First-principles data

BaYMn2O5 (space group P4/nmm) / r²SCAN+U / DOS-weighted average phonon frequency ω_av: 285 cm-1 / Debye temperature θ_D from the average phonon frequency: 546 K / max. phononic bandgap width: 0 cm-1 / zero-point vibrational energy (ZPVE): 53.0 meV atom⁻¹ / mass-specific isochoric heat capacity at 298 K: 0.451 J/(g K)
CoTiO3 (space group R-3) / r²SCAN+U / Co-projected mean phonon frequency: 202 cm-1 / Ti-projected mean phonon frequency: 321 cm-1 / O-projected mean phonon frequency: 439 cm-1
KGa2Cl7 (space group Pna21) / r²SCAN+rVV10 / K-projected mean phonon frequency: 86 cm-1 / Ga-projected mean phonon frequency: 192 cm-1 / Cl-projected mean phonon frequency: 172 cm-1
K4Al3Si3O12Cl (space group P-43n) / r²SCAN / K-projected mean phonon frequency: 138 cm-1 / Al-projected mean phonon frequency: 500 cm-1 / Si-projected mean phonon frequency: 606 cm-1 / O-projected mean phonon frequency: 498 cm-1 / Cl-projected mean phonon frequency: 114 cm-1
magnesium monoxide (space group P63/mmc) / r²SCAN / Mg-projected mean phonon frequency: 349 cm-1 / O-projected mean phonon frequency: 446 cm-1
La3AgSnSe7 (space group P63) / r²SCAN+rVV10 / Ag-projected mean phonon frequency: 97 cm-1 / La-projected mean phonon frequency: 101 cm-1 / Sn-projected mean phonon frequency: 147 cm-1 / Se-projected mean phonon frequency: 137 cm-1
magnesium nickel manganese oxide Mg14NiMnO16 (space group P4/mmm) / r²SCAN+U / Mg-projected mean phonon frequency: 345 cm-1 / Ni-projected mean phonon frequency: 229 cm-1 / Mn-projected mean phonon frequency: 227 cm-1 / O-projected mean phonon frequency: 441 cm-1
NaCl-type lanthanum monosulphide / r²SCAN+rVV10 / La-projected mean phonon frequency: 106 cm-1 / S-projected mean phonon frequency: 242 cm-1
calcium yttrium manganese oxide CaY3Mn4O12 (space group Pm) / r²SCAN+U / Ca-projected mean phonon frequency: 219 cm-1 / Y-projected mean phonon frequency: 178 cm-1 / Mn-projected mean phonon frequency: 300 cm-1 / O-projected mean phonon frequency: 388 cm-1